DFT results

We ran RPBE//r2SCAN+rVV10 on the reaction OH(surface) + HCl(g) → Cl(surface) + H2O(g) on reconstructed hydroxylated (0001) surface of hexagonal La$_2$O$_3$ with 5.0 of its OH groups per nm² replaced by chlorine (1.20 nm^2 surface supercell) (remark: not checked against measurements; a rebuilt layer, which a real surface needn't reach) and found that its mean reaction energy between 2.5 nm⁻² and this coverage is -0.62 eV.